Calculated properties

We ran DFT (r2SCAN) on a (10-12) slab of ZrAuZn4 in P6/mmm (2 Zn termination above ZrAu) and found that its tensile surface stress averaged over directions is 1.9 N/m. We ran DFT (r2SCAN) on a (001) slab of Ca3MgPd3 in Cmcm (a half layer of Mg termination above Pd) and found that its tensile surface stress averaged over directions is 1.0 N/m. When a (100) slab of VRhZn in P4/nmm (a half layer of VRhZn termination above VRhZn) is calculated with DFT (r2SCAN), the tensile surface stress averaged over directions is 3.8 N/m. We ran r2SCAN+rVV10 on a (100) slab of ordered In0.875Al0.125Sb in F-43m (a half layer of In termination above 4 Sb) and found that its tensile surface stress averaged over directions is 0.4 N/m. When the (100) surface of CaNiGe2 in Cmcm (ending in CaNiGe2 over CaNiGe2) is calculated with DFT (r2SCAN), the tensile surface stress averaged over directions is 0.9 N/m. When a (100) slab of B19 WIr in Pmma (WIr termination above WIr) is calculated with DFT (r2SCAN), the tensile surface stress averaged over directions is 3.0 N/m. When a (0001) slab of Ti3TaAl2 in P-3m1 (a half layer of Ti termination above Al) is calculated with DFT (r2SCAN), the tensile surface stress averaged over directions is 0.9 N/m. We ran DFT (r2SCAN) on a (10-10) slab of Al7C3N3 in P63mc (Al4CN2 termination above Al6C4N2) and found that its tensile surface stress averaged over directions is -0.1 N/m.